{"formula": "NbW2MoTe8", "sg": "P-6m2", "xc": "LDA", "remark": "doubtful: it includes the strain energy of another functional's geometry", "E_f [eV per atom]": -0.2}
{"formula": "Sn5ZnO6", "sg": "P4mm", "xc": "optB88-vdW", "remark": "doubtful: it includes the strain energy of another functional's geometry", "E_f [eV per atom]": -1.5}
{"formula": "SrMgCuAs2", "sg": "P3m1", "xc": "PBE", "E_f [eV per atom]": -0.6}
{"formula": "ZrMoS4", "sg": "P-6m2", "xc": "SCAN", "remark": "doubtful: it includes the strain energy of another functional's geometry", "E_f [eV per atom]": -1.2}
{"formula": "Pb2ZrRuO6", "sg": "P4/mmm", "xc": "SevenNet-0 (machine-learned potential)", "E_f [eV per atom]": -1.7}
{"formula": "Ce2GaSb4As", "sg": "I4mm", "xc": "r2SCAN", "E_f [eV per atom]": -0.6}
{"formula": "Mo3ReS4Se4", "sg": "P-6m2", "xc": "r2SCAN", "remark": "doubtful: it includes the strain energy of another functional's geometry", "E_f [eV per atom]": -0.7}
{"formula": "CaPbSn2O6", "sg": "P4/mmm", "xc": "vdW-DF-C09", "remark": "doubtful: it includes the strain energy of another functional's geometry", "E_f [eV per atom]": -1.9}
{"formula": "Sn3Bi2", "sg": "Pn-3m", "xc": "SevenNet-0 (machine-learned potential)", "E_f [eV per atom]": 0.1}
{"formula": "Na2S", "sg": "Pnma", "xc": "PBE", "remark": "doubtful: it includes the strain energy of another functional's geometry", "E_f [eV per atom]": -1.0, "experiment": "Na2S (cubic, Fm-3m): formation enthalpy -372 kJ/mol (298 K)"}
{"formula": "RuAgO3", "sg": "Fd-3m", "xc": "LDA", "E_f [eV per atom]": -0.9}
{"formula": "rock-salt TaC", "xc": "PET-OMat-S (machine-learned potential)", "E_f [eV per atom]": -0.6, "experiment": "formation enthalpy -35 kcal/mol (298 K)"}
{"formula": "LiV2ZnO6", "sg": "R3", "xc": "PBE+U", "E_f [eV per atom]": -2.3}
{"formula": "InGaAsP", "sg": "P3m1", "xc": "SevenNet-l3i5 (machine-learned potential)", "E_f [eV per atom]": -0.3}
{"formula": "Ta2TiMoO8", "sg": "Imm2", "xc": "PBE", "E_f [eV per atom]": -2.6}
{"formula": "SrGeTeSe6", "sg": "P312", "xc": "PBE", "E_f [eV per atom]": -0.3}
{"formula": "Ca2WTeO8", "sg": "I-4", "xc": "LAK", "E_f [eV per atom]": -2.5}
{"formula": "cubic perovskite CdTiO3", "sg": "Pm-3m", "xc": "PBEsol", "E_f [eV per atom]": -2.2, "experiment": "CdTiO3 (phase not stated): formation enthalpy -1231.8 kJ/mol (298 K)"}
{"formula": "layered perovskite Sr2MoO4", "xc": "r2SCAN", "remark": "doubtful: it includes the strain energy of another functional's geometry", "E_f [eV per atom]": -2.7}
{"formula": "GeCO4", "sg": "Cc", "xc": "RPBE", "E_f [eV per atom]": -1.0}
{"formula": "Pb2ZrSnO6", "sg": "I4/m", "xc": "LDA", "remark": "doubtful: it includes the strain energy of another functional's geometry", "E_f [eV per atom]": -2.3}
{"formula": "ReSeTe", "sg": "P-6m2", "xc": "r²SCAN+rVV10", "remark": "doubtful: it includes the strain energy of another functional's geometry", "E_f [eV per atom]": 0.1}
{"formula": "Mn3Pt3Ni2", "sg": "P4mm", "xc": "SevenNet-0 (machine-learned potential)", "remark": "not the ground state", "E_f [eV per atom]": -0.1}
{"formula": "VWO5", "sg": "I4mm", "xc": "vdW-DF", "E_f [eV per atom]": -2.3}